Computed values

Crystal, Space group, System, Theory, Remark, Result
CsPbBrCl2 perovskite, "P4/mmm, No. 123", -, DFT-PBEsol, -, volume 37.3 Å³ per atom
Hf2TiC3, Cmmm, "(010) surface, 6.8 Å film", PET-MAD-S 1.6 (machine-learned potential), -, surface energy 2.02 J/m²
monoclinic SnSiGeN4, "P21/m, No. 11", -, DFT-PBEsol, -, electron effective mass 0.28 electron masses
orthorhombic TiNbO4, "Pmma, No. 51", "neutral missing Ti atom (V_{Ti}), 24-atom supercell, elemental reference states", PET-OMat-S (machine-learned potential), -, formation energy 3.81 eV
monoclinic ZrTiMoSi6, "P2, No. 3", "Y-on-Zr substitution (Y_{Zr}), 1-in-4 replacement", DFT-PBEsol, -, substitution energy 1.65 eV
trigonal Ca3PbI8, "P-3m1, No. 164", -, r²SCAN+rVV10, -, volume 40.8 Å³ per atom
tetragonal Hf2TiZrO8, "P-42m, No. 111", -, SevenNet-l3i5 (machine-learned potential), -, volume 11.0 Å³ per atom
rhombohedral CuFeHf2O6, "R3, No. 146", "neutral interstitial Hf (Hf_{i}), 40-atom supercell, elemental reference states", DFT-r2SCAN, doubtful: it includes the strain energy of another functional's geometry, formation energy -4.12 eV